Calculated properties

Compound & Case & Functional & Remark & Result \\
\hline
(NH2 + H)/Si(100)-(2×1) with one pair on every dimer and all pairs oriented alike along the row & band of the rock of NH2 bonded to Si (4 modes per cell) at the reacting site before the step N-H* + HfCl4 → N-HfCl3* + HCl, 1.2 nm² per periodic cell & DFT (PBEsol) & - & harmonic wavenumber (intensity-weighted mean) 830 cm-1 \\
low-cristobalite SiO2(101) (single-silanol coverage: 4.9 nm⁻²) & band of the O-C stretch of CH3 bonded to O (mixed with the skeletal bend at Si bonded to C and three O; 2 modes per cell) at the reacting site after the step O-H* + SiPh(OMe)3 → O-SiPh(OMe)2* + MeOH, 1.6 nm² per periodic cell & r2SCAN+rVV10 & such values missed their lab check in r2SCAN+rVV10; the product may have lower forms & harmonic wavenumber (intensity-weighted mean) 1089 cm-1; harmonic wavenumber with D in place of H 1103 cm-1 \\